DFT results

Hg₅MnSe₂Te₄ in Cm
functional: MACE-MPA-0 (machine-learned potential)
modulus of rigidity (Hill average): 12.71 GPa
modulus of elasticity (Hill average): 34.20 GPa

Mg4GdCu in Cmmm
functional: PBE+U
magnetic moment: 0.0 Bohr magnetons per atom